Computed values

r²SCAN gives the 121Sb Mössbauer spectrum of Sc4FeSb (space group C2/c) a Sb isomer shift δ (vs. InSb) of 1.57 mm/s, an electric quadrupole interaction parameter eQV_zz for antimony of -4.81 mm/s, a zz component of the Sb electric-field-gradient tensor in its principal axis system of 11.0 ×10²¹ V/m² and a Sb quadrupolar asymmetry parameter η_Q of 0.30.

r²SCAN predicts that the 121Sb Mössbauer spectrum of Pd6Ba2GeSb (space group C2/m) has a Sb isomer shift δ (vs. InSb) of 2.31 mm/s, an electric quadrupole interaction parameter eQV_zz for antimony of -3.63 mm/s, a zz component of the Sb electric-field-gradient tensor in its principal axis system of 8.29 ×10²¹ V/m² and a Sb quadrupolar asymmetry parameter η_Q of 0.56.

r²SCAN gives the 121Sb Mössbauer spectrum of Sc4SbN3 (space group P63/mmc) a Sb isomer shift δ (vs. InSb) of -0.26 mm/s, an electric quadrupole interaction parameter eQV_zz for antimony of 11.81 mm/s, a zz component of the Sb electric-field-gradient tensor in its principal axis system of -26.9 ×10²¹ V/m² and a Sb quadrupolar asymmetry parameter η_Q of 0.00.

r²SCAN predicts that the 121Sb Mössbauer spectrum of RhNi2Sb (space group I-4m2) has a Sb isomer shift δ (vs. InSb) of 3.50 mm/s, an electric quadrupole interaction parameter eQV_zz for antimony of 1.88 mm/s, a zz component of the Sb electric-field-gradient tensor in its principal axis system of -4.28 ×10²¹ V/m² and a Sb quadrupolar asymmetry parameter η_Q of 0.00.

r²SCAN+rVV10 predicts that the 121Sb Mössbauer spectrum of MnSbSe4 (space group C2/m) has a Sb isomer shift δ (vs. InSb) of -3.12 mm/s, an electric quadrupole interaction parameter eQV_zz for antimony of -0.84 mm/s, a zz component of the Sb electric-field-gradient tensor in its principal axis system of 1.91 ×10²¹ V/m² and a Sb quadrupolar asymmetry parameter η_Q of 0.03.

r²SCAN+rVV10 gives the 121Sb Mössbauer spectrum of CsSbBr6 (space group C2/m) a Sb isomer shift δ (vs. InSb) of 2.63 mm/s, an electric quadrupole interaction parameter eQV_zz for antimony of -1.17 mm/s, a zz component of the Sb electric-field-gradient tensor in its principal axis system of 2.68 ×10²¹ V/m² and a Sb quadrupolar asymmetry parameter η_Q of 0.10.

r²SCAN+rVV10 predicts that the 121Sb Mössbauer spectrum of Zn2Ba3Sb2As2 (space group C2/m) has a Sb isomer shift δ (vs. InSb) of 0.41 mm/s, an electric quadrupole interaction parameter eQV_zz for antimony of -15.80 mm/s, a zz component of the Sb electric-field-gradient tensor in its principal axis system of 36.0 ×10²¹ V/m² and a Sb quadrupolar asymmetry parameter η_Q of 0.52.

r²SCAN+rVV10 gives the 121Sb Mössbauer spectrum of SnSbSe4 (space group C2/m) a Sb isomer shift δ (vs. InSb) of -3.51 mm/s, an electric quadrupole interaction parameter eQV_zz for antimony of -0.75 mm/s, a zz component of the Sb electric-field-gradient tensor in its principal axis system of 1.72 ×10²¹ V/m² and a Sb quadrupolar asymmetry parameter η_Q of 0.32.